Computed values

We ran r2SCAN meta-GGA on a neutral Hf vacancy (V_Hf) in HfRhCu2 in P4/mmm, tetragonal (under hafnium-rich conditions) and found that its formation energy is 1.26 eV.

When interstitial Ne in Y4CoGa12 in Im-3m is calculated with r2SCAN meta-GGA, the change of the cell's net moment with one Ne atom added is 0.00 μB.

We ran r2SCAN meta-GGA on Sc2Ta2C3 in R-3m, rhombohedral and found that its formation energy is -0.74 eV/atom.

When a (1 0 2) slab of Ni3RuSi2 in Pmc2_1, orthorhombic is calculated with r2SCAN meta-GGA (remark: on the RuSi side of (102), next to Ni), the barrier to splitting adsorbed H2S in r2SCAN is 0.13 eV, the energy of H2S's fragments side by side in r2SCAN is -1.49 eV and the transition-state energy for splitting H2S in r2SCAN is -0.802 eV.

When DyCuIn in P-62m is calculated with r2SCAN meta-GGA (remark: 4f moments left out), the magnetic moment is 0.00 μB/atom.

When a (0 1 0) slab of WIr2 in Cmcm, orthorhombic is calculated with r2SCAN meta-GGA, the surface energy is 3.04 J/m2.

We ran r2SCAN meta-GGA on a (11-20) slab of Mg7Ag12Ga in R3m, rhombohedral and found that its work function is 4.20 eV.

When a (1 1 4) slab of HfTiRu2 in P4/mmm, tetragonal is calculated with r2SCAN meta-GGA, the work function is 3.57 eV.

We ran r2SCAN+U on MnH2P2O7 (manganese dihydrogen diphosphate) in C2/c, monoclinic and found that its largest atomic moment is 4.21 μB, its magnetisation is 0.00 T and its lead of parallel spins over the best other order is -1 meV per magnetic atom.

We ran r2SCAN meta-GGA on Hf3Te4 in P6_3/m, hexagonal and found that its elongation of the equilibrium shape is 1.19, its flatness of the equilibrium shape is 1, its mean surface energy of the equilibrium shape is 0.62 J/m², its formation energy of a 5 nm particle is -0.734 eV per atom, its sphericity of the equilibrium shape is 0.96 and its share of the equilibrium shape on {0001} is 0.0 %.

When Ca3RhGa3 in Cmcm, orthorhombic is calculated with r2SCAN meta-GGA, the magnetic moment is 0.00 μB/atom.

When orthorhombic perovskite calcium titanate (spin-unpolarized) is calculated with r2SCAN meta-GGA, the computed band gap is 2.83 eV. When CaTiO3 (Pnma) is measured, the band gap is 3.4 eV.